DFT results

rev-vdW-DF2 gives surface-bound Mo(NH3)Br on (001)-oriented, Mo/N-terminated beta-phase Mo2N a shortest adsorbate-surface Mo-Mo bond length of 2.47 Å, a minimum bond length from adsorbed-species bromine to surface molybdenum of 2.67 Å, a Mo-Br bond length of the adsorbed species of 2.67 Å, a Mo-N bond length of the adsorbed species of 2.25 Å and a N-H bond length of the adsorbed species of 1.02 Å.

rev-vdW-DF2 predicts that Mo(CO)2 on Mo(111) has a shortest adsorbate-surface Mo-Mo bond length of 2.44 Å, a minimum bond length from adsorbed-species carbon to surface molybdenum of 2.08 Å, a minimum bond length from adsorbed-species oxygen to surface molybdenum of 2.09 Å, a longest Mo-C bond length in the adsorbate of 2.16 Å, a longest C-O bond length in the adsorbate of 1.37 Å and a Mo-O bond length of the adsorbed species of 2.12 Å.